Computed values

We ran RPBE ΔSCF on r2SCAN+rVV10 geometries on a surface Co atom (bonded to 9 Co, and to Ta of the adsorbate; 0.1 Å below the adsorbate-free surface's top heavy atom) beside intact adsorbed TaCl5 on bare Co(0001) surface (θ = 1.19 nm⁻²) (remark: its lab check passed, but had no case like this; about the mean of a spin-split line) and found that its core-level Co 2p3/2 binding-energy shift (relative to the substrate's own line) is 0.01 eV.